Calculations on the (010) facet of Sr2PbO4-type cadmium orthostannate (10.0 Å thick layer) with DFT (PBEsol) yield an E_vac − E_VBM of 5.99 eV.
Calculations on the (010) facet of orthorhombic CoFe [Cmme] (6.0 Å thick layer) with DFT (PBE) yield a net spin moment of 2.23 Bohr magnetons per atom.
With r2SCAN+D4, we obtain for the (001) facet of bcc indium metal (7.4 Å thick layer) (remark: doubtful: the k-mesh, or the interpolation on it, may be too coarse) a N(E) within ~0.2 eV of EF of 0.345 states/eV per atom.
With HSE06@PBE, we obtain for a neutral selenium-site vacancy (site 2 of 4) in a sheet of BiSb3Se4Te2 (20-site supercell) an electron affinity (EA) of 4.34 eV.
Calculations on monoclinic TaSnS2Se2 [Pm] with r2SCAN+SOC yield a N(E) within ~0.2 eV of EF of 0.399 states/eV per atom.
Calculations on a neutral Nb vacancy in HfZrNbN3 [I4mm] (30-atom cell, from the pure elements) with r2SCAN meta-GGA yield an energy of formation of 0.01 eV.
Calculations on the (11-20) facet of trigonal NbTaC [P3m1] (4.7 Å thick layer) with DFT-LDA (remark: doubtful: it includes the strain energy of another functional's geometry) yield a surface energy γ of 3.55 J m⁻².
Calculations on orthorhombic NbV2SnO8 [Immm] with r2SCAN meta-GGA yield a mean Nb–neighbor distance (6 nearest neighbors) of 1.996 Å.